Calculated properties

Within BEEF-vdW on rescaled rev-vdW-DF2 geometries, Co/Si-terminated CoSi2(110) with one Co atom 3.8 Å below the surface replaced by F (F shifts off the site during geometry optimization) (remark: the same calculation in rev-vdW-DF2 missed its lab check on pure metals) is found to have a substitution energy with F referenced to HF(g) − ½ H2(g) and Co to ferromagnetic bulk Co of 2.52 eV.

Ge substituting for one Mo atom at a depth of 4.4 Å in Mo(110) was studied in BEEF-vdW on rescaled rev-vdW-DF2 geometries (remark: the same calculation in rev-vdW-DF2 missed its lab check on pure metals), where its substitution energy E_sub (Ge on the Mo site, elemental solid reference states) equals 0.09 eV.

Within r²SCAN+rVV10 on rescaled rev-vdW-DF2 geometries, Ti in place of one Si atom in the top plane of the Si-terminated TaSi2(10-12) surface (remark: the same calculation in rev-vdW-DF2 missed its lab check on pure metals) is found to have a substitution energy E_sub (Ti on the Si site, elemental solid reference states) of 1.27 eV and a segregation energy relative to the equivalent site 4.2 Å below the surface (negative if this site is favored) of 0.34 eV.

a single Sn_Si defect 0.6 Å beneath the Si-terminated (111) surface of C54-TiSi2 (crystal axes a, b, c in order of increasing length) was studied in rev-vdW-DF2 (remark: this method missed its lab check on pure metals; the clean surface is partly reconstructed), where its substitution energy referenced to solid α-Sn and solid Si equals 0.08 eV and its segregation energy relative to the equivalent site 4.4 Å below the surface (negative if this site is favored) equals -1.22 eV.

Within rev-vdW-DF2, Mg-doped Ru(10-10) (one substitutional Mg in the topmost layer) (remark: this method missed its lab check on pure metals) is found to have a substitution energy E_sub (Mg on the Ru site, elemental solid reference states) of -1.22 eV and a segregation energy relative to the equivalent site 4.6 Å below the surface (negative if this site is favored) of -1.87 eV.

Ti in place of one Si atom in the top plane of the Mo/Si-terminated tetragonal MoSi2(110) surface was studied in r²SCAN+rVV10 on rescaled rev-vdW-DF2 geometries (remark: the same calculation in rev-vdW-DF2 missed its lab check on pure metals), where its substitution energy E_sub (Ti on the Si site, elemental solid reference states) equals -0.39 eV and its segregation energy relative to the equivalent site 4.5 Å below the surface (negative if this site is favored) equals -1.24 eV.

Within RPBE on rescaled rev-vdW-DF2 geometries, Si substituting for one Ir atom at a depth of 3.8 Å in Ir(100) (remark: the same calculation in rev-vdW-DF2 missed its lab check on pure metals; the real surface reconstructs, unlike this one) is found to have a substitution energy E_sub (Si on the Ir site, elemental solid reference states) of -0.20 eV.

one Mg atom filling a single Si vacancy 0.3 Å beneath the Ni/Si-terminated (111) facet of NiSi (lattice parameters b < a < c) was studied in rev-vdW-DF2 (remark: this method missed its lab check on pure metals), where its substitution energy E_sub (Mg on the Si site, elemental solid reference states) equals -0.11 eV and its segregation energy relative to the equivalent site 4.9 Å below the surface (negative if this site is favored) equals -0.74 eV.

S in place of one Al atom 4.4 Å below the Al/Ir-terminated IrAl(110) surface was studied in r²SCAN+rVV10 on rescaled rev-vdW-DF2 geometries (remark: the same calculation in rev-vdW-DF2 missed its lab check on pure metals), where its formation energy of substitutional S on the Al site relative to H2S(g) − H2(g) and Al(s) equals 4.86 eV.

Al/Ni-terminated NiAl(110) with one Al atom 4.2 Å below the surface replaced by N (N shifts off the site during geometry optimization) was studied in RPBE on rescaled rev-vdW-DF2 geometries (remark: the same calculation in rev-vdW-DF2 missed its lab check on pure metals), where its substitutional impurity formation energy (μ_N set by gaseous NH3 minus 3/2 H2, μ_Al by bulk solid Al) equals 4.58 eV.

Within rev-vdW-DF2, In substituting for one Rh atom at a depth of 3.7 Å in Rh(100) (remark: this method missed its lab check on pure metals) is found to have a substitutional impurity formation energy (μ_In set by gaseous InH3 minus 3/2 H2, μ_Rh by bulk solid Rh) of -2.24 eV.

the Ti_Ni substitutional defect in the first atomic layer of the Ni-terminated δ-Ni2Si(100) surface (lattice parameters b < a < c) was studied in RPBE on rescaled rev-vdW-DF2 geometries (remark: the same calculation in rev-vdW-DF2 missed its lab check on pure metals; the clean slab may be magnetic), where its energy to replace one nickel atom with titanium, using solid titanium and ferromagnetic solid nickel as reservoirs equals 0.12 eV.